| compound | space group | system | theory | remark | result |
|---|---|---|---|---|---|
| Sc2GaAlN4 | P4/mmm | at 1.5 GPa | HSE | - | change in volume -0.655 % |
| Ba4SbSe2Br | I4/mmm | - | r²SCAN | - | formation energy -2.10 eV per atom |
| Al3As2P | P3m1 | - | PET-OMat-S+D3(BJ) (machine-learned potential) | without LO-TO splitting | highest zone-center phonon frequency 435 cm⁻¹ |
| corundum-type manganese sesquioxide | - | - | HSE | doubtful: the run may have ended in a false, metastable or unconverged electronic or spin state | lowest optical phonon at the zone centre (negative if imaginary) -2663 cm⁻¹ |
| K3SH | Pm-3m | - | r²SCAN | without LO-TO splitting | highest zone-center phonon frequency 855 cm⁻¹ |
| WMoO4 | Imm2 | - | PBEsol+DMFT | - | largest lasting moment of a d shell in the paramagnet 0.352 μB; largest instantaneous moment of a d shell 1.683 μB; mass enhancement of the quasiparticles 1.250 |
| PtZn2Cu4 | I4/mmm | - | HSE | - | density of states within about 0.2 eV of the Fermi level 0.156 states/eV per atom |
| Be2Cd3SeS4 | Cm | - | r²SCAN | - | mean distance from the Be site to its 4 nearest neighbours 2.210 Å |
| GaAg3 | P-6m2 | - | LDA+SOC | - | density of states within about 0.2 eV of the Fermi level 0.225 states/eV per atom |
| YRuCu | Imma | - | HISS | - | volume 17.1 Å³ per atom |
| BaSrBiF | P4/nmm | - | HSEsol | - | calculated band gap 1.26 eV |
| RbLaTl2Br6 | R3 | - | AM05 | doubtful: it includes the strain energy of another functional's geometry | formation energy -1.53 eV per atom |